Computed values

compound & case & method & remark & result \\
\hline
amorphous SiO2 with 4.1 OH/nm² & reaction C8H11O2Si* + H2 → C8H12O2Si + H* at a full inhibitor layer of trimethoxy(phenyl)silane (bound by SiPh(OMe)3 + H* → SiC8H11O2* + CH4O; 2.1 per nm²), in-plane cell area 1.45 nm² & HSE06-D3(BJ)//r²SCAN+rVV10 & r2SCAN+rVV10 missed its lab check on layers' densities and losses; one patch of a glass that a learned potential made; the slab has a lower form & transition-state energy relative to the adsorbed state 2.57 eV; energy of the transition state with respect to the separated reactants 2.51 eV; ΔE_rxn (separated reactants → adsorbed products) 1.08 eV; ΔE_rxn (separated reactants → separated products) 1.87 eV; energy of desorption of the volatile product 0.79 eV \\
amorphous Si2N2O terminated with 1.7 NH2, 3.4 OH and 3.4 NH groups per nm² & etch step (*NH)2(*O)Si(OH) + HF(g) → (*NH)(*O)SiF(OH) + *NH2 (HF breaking the Si-N back bond, with a neighbouring group of the surface as the proton's relay), cleavage of the 1.70 Å bond of the Si initially coordinated by O at 1.62 and 1.66 Å and N at 1.70 and 1.73 Å, cell area 1.18 nm² & rev-vdW-DF2//r²SCAN+rVV10 & r2SCAN+rVV10 missed its lab check on barriers; a higher saddle may lie on the way; its edge-sharing tetrahedra may be unusually reactive; one patch of a glass that a learned potential made; one site of one small amorphous model; the surface is metastable, as it has a lower form & ΔE‡ relative to the adsorbed reactants 1.38 eV; energy of the transition state with respect to the infinitely separated reactants 0.57 eV; reverse energy barrier ΔE‡ relative to an intermediate 0.60 eV; overall E_a (max. rise from any state to a later state) 1.43 eV \\
otherwise H-covered 4H-SiC(0001) & reaction C3H8(g) → CH(CH3)2* + H* (dissociative adsorption) at two neighbouring top atoms (bare Si and bare Si), 0.98 nm² cell & RPBE//r²SCAN+rVV10 & r2SCAN+rVV10 missed its lab check on barriers; a higher saddle may lie on the way; a spin crossing wasn't calculated & forward reaction barrier from the adsorbed state 1.26 eV; reverse barrier 2.72 eV; energetic span of the reaction path (largest rise from any state to a later one) 1.39 eV \\
organosilica glass (SiCOH) with Si:CH3 = 3:2 (model composition Si27C18O45H54) & reaction Si-O + H2O → Si-OH + H-O of one molecule with one Si-O bond, for the bond with the lowest-lying transition state identified & r²SCAN+rVV10 & barely checked against measurements; the glass is a bond-switching model; probably about 0.2 eV too low, to judge by coupled cluster on molecules & E_act with respect to the molecule's most favorable state next to the bond 1.31 eV \\
amorphous HfO2 with 6.7 OH per nm² & reaction OH* + benzotriazole → C6H4N3* + H2O, 1.19 nm² cell & rev-vdW-DF2//r²SCAN+rVV10 & r2SCAN+rVV10 missed its lab check on barriers; a lower path may exist; one patch of a glass that a learned potential made; other bonds change too & transition-state energy relative to the adsorbed state 0.41 eV; energy of the transition state with respect to the separated reactants -0.99 eV \\
bare tetragonal W2N(001), of the β-Mo2N type & reaction aniline → C6H6N* + H* (by C-H scission, on the surface's metal atoms), in-plane cell area 1.46 nm² & RPBE//r²SCAN+rVV10 & r2SCAN+rVV10 missed its lab check on barriers; its electronic state is in doubt; the slab has a lower form & transition-state energy relative to the adsorbed state 0.79 eV; energy of the transition state with respect to the separated reactants -0.49 eV \\
Si(110) slab with one H adsorbed on each Si atom of the top layer & reaction Si-H* + PH2(tBu) → Si-PH2* + isobutane (PH2(tBu) = (tert-butyl)phosphine), in-plane cell area 1.25 nm² & optB88-vdW//r²SCAN+rVV10 & r2SCAN+rVV10 missed its lab check on barriers; from a constrained structure, not a true saddle & transition-state energy relative to the adsorbed state 3.42 eV; energy of the transition state with respect to the separated reactants 3.00 eV \\
unmodified β-Ga2O3(010) surface & ligand transfer O* + SO2Cl2 → O-SO2Cl* + Cl*, which hands Cl to a top Ga atom (originally bonded to 3 O), 1.37 nm² slab cell & RPBE//r²SCAN+rVV10 & not checked against measurements; the surface is metastable, as it has a lower form & intrinsic barrier from the adsorbed state 0.53 eV; E_TS − E_separated reactants 0.64 eV; reverse barrier 2.91 eV; effective barrier, defined as the largest rise from any state to a later state 0.64 eV \\
2×1-reconstructed clean Si(001) & reaction SnCl2(g) → SnCl2* (addition to dangling bonds; the Sn atom bridges the two sites) at neighbouring atoms of two dimers in one row (bare Ge and bare Ge), in-plane supercell area 2.36 nm² & r²SCAN+rVV10 & this method missed its lab check on barriers; a lower path may exist; other bonds change too; the saddle covers only part of the step; the saddle may be that of another motion & forward reaction barrier from the adsorbed state 0.09 eV; E_TS − E(separated reactants) -2.32 eV \\
bare TiN(100) & reaction Hf(NEtMe)4 → C12H31HfN4* + H* (by C-H scission, with the H going to the surface's N; Hf(NEtMe)4 = tetrakis(ethylmethylamido)hafnium), 1.16 nm² cell & RPBE//r²SCAN+rVV10 & r2SCAN+rVV10 missed its lab check on barriers; crowded by its periodic images & transition-state energy relative to the adsorbed state 1.43 eV; energy of the transition state with respect to the separated reactants 2.82 eV \\
amorphous Si3N4 with 4.3 NH2 and 4.3 NH per nm², carrying the product of N-H* + MoOF4 → N-MoOF3* + HF & reaction MoOF3* + H2 → MoHF3(OH)*, 1.16 nm² cell & HSE06-D3(BJ)//r²SCAN+rVV10 & not checked against measurements; its edge-sharing tetrahedra may be unusually reactive; one patch of a glass that a learned potential made; the slab has a lower form & transition-state energy relative to the adsorbed state 2.42 eV; energy of the transition state with respect to the separated reactants 2.31 eV; ΔE_rxn (separated reactants → adsorbed products) 1.18 eV \\
clean Ru(10-10) & reaction aniline → NHPh* + H* (by N-H scission), in-plane cell area 0.92 nm² & RPBE//r²SCAN+rVV10 & r2SCAN+rVV10 missed its lab check on barriers; its electronic state is in doubt; r2SCAN+rVV10's magnetism here may be an artefact & transition-state energy relative to the adsorbed state 0.90 eV; energy of the transition state with respect to the separated reactants 0.13 eV \\
AlN(0001), with NH2 on three in four of the top Al atoms and NH3 on the rest, carrying the product of Ru(tmm)(CO)3 → Ru(tmm)(CO)2* + CO & reaction Ru(tmm)(CO)2* + H2 → Ru(tmm)(CO)2(H2) (which leaves the surface), in-plane cell area 1.00 nm² & optB88-vdW//r²SCAN+rVV10 & not checked against measurements; the polar slab has an unscreened field; the precursor's own reaction is doubtful & transition-state energy relative to the adsorbed state 0.80 eV; energy of the transition state with respect to the separated reactants 0.68 eV; ΔE_rxn (separated reactants → adsorbed products) 0.04 eV; ΔE_rxn (separated reactants → separated products) 0.65 eV; energy of desorption of the volatile product 0.61 eV \\
amorphous InGaZnO4 with 6.9 OH per nm² & reaction O-H* + O-Zr(C5H5)(NMe2)2* → (O)2Zr(C5H5)(NMe2)* + HNMe2 (later ligand exchange; following O-H* + ZrCp(NMe2)3 → O-Zr(C5H5)(NMe2)2* + HNMe2; the grafted Zr is bonded to two O of the surface), 1.16 nm² cell & r²SCAN+rVV10 & this method missed its lab check on barriers; a higher saddle may lie on the way; may be largely strain; one patch of a glass that a learned potential made & E_act 0.74 eV; ΔE‡_rev (adsorbed products) 0.61 eV; ΔE‡_overall, largest rise from any state to a subsequent one, desorption step included 1.56 eV \\
(0001)-oriented LaF3 surface & ligand transfer F* + Hhfac → hfac* + HF, which hands hfac to a top La atom (originally bonded to 9 F), 1.33 nm² slab cell & RPBE//r²SCAN+rVV10 & r2SCAN+rVV10 missed its lab check on barriers; the barrier may be largely the molecule's release from another site; the saddle may be that of another motion & intrinsic barrier from the adsorbed state 0.68 eV; E_TS − E_separated reactants 1.10 eV; barrier for the reverse step, starting from the adsorbed products 0.04 eV \\
amorphous Al2O3 with 7.2 OH/nm² & reaction O-H* + Mo(PhEt)2 → O-Mo(PhEt)(PhEt·H)* (Mo(PhEt)2 = bis(ethylbenzene)molybdenum) at a full inhibitor layer of (dimethylamino)trimethylsilane (bound by SiMe3(NMe2) + H* → SiC3H9* + C2H7N; 2.7 per nm²), less one molecule per cell,, in-plane cell area 1.11 nm² & r²SCAN+rVV10 & not checked against measurements; crowded by its periodic images; one patch of a glass that a learned potential made; the slab has a lower form & transition-state energy relative to the adsorbed state 1.72 eV \\